DFT results

- oxygen vacancy near the HfO2/GaN(0001) interface, GaN(000-1)/a-HfO2, N face, interface 2, 3.5 Å into a-HfO2, site coordinated by 4 Hf: HSE06 (remark: one site in one model; one charge is only metastable; includes a wider rearrangement of the stack; a nearby site is lower; a lower state of another sort isn't counted; not converged with the cell's size; a lower structure may be missing; this method missed its lab check; includes rebonding) trap energy E_T − E_v in GaN band-edge reference, vertical transition +1 → +2 1.89 eV, relaxation energy after the vertical transition from charge +1 to +2 2.91 eV, mass-weighted structural difference between the equilibrium geometries in charge states +2 and +1 24.9 amu^½ Å
- Al vacancy in the interfacial region of pseudomorphic Al0.5Ga0.5N on GaN(0001), 1.6 Å from interface 1 toward the Al0.5Ga0.5N interior, Ga-face ((0001)) GaN abutting Al0.5Ga0.5N, 4 N neighbour shell: HSE06 (remark: one site in one model; a metastable level; the defect moves or rebonds away from this site; a broken-symmetry spin state; this method missed its lab check; includes rebonding) trap energy E_T − E_v in GaN band-edge reference, vertical transition +2 → +1 2.50 eV, relaxation energy after the vertical transition from charge +2 to +1 1.61 eV, mass-weighted structural difference between the equilibrium geometries in charge states +2 and +1 10.8 amu^½ Å